DFT results

r2SCAN+rVV10 shifted to the HSE06 gap predicts that CeAgTeSe [R3̄m, No. 166] has a n_o(589 nm) of 2.88 and a refractive index n_c at 589 nm of 2.85.

r2SCAN shifted to the HSE06 gap + spin-orbit coupling gives BiSnBS₄ [P2₁, No. 4] a RI at 589 nm (close to the ab-plane normal) of 3.12, a principal refractive index at 589 nm (5° from a) of 3.27 and a refractive index along the b axis at 589 nm of 3.64.